Calculated properties

Calculations on the (0 1 2) surface of Ni4GeAs (Pnma, #62) (no spin) with r²SCAN yield a specific surface energy of 1.26 J/m².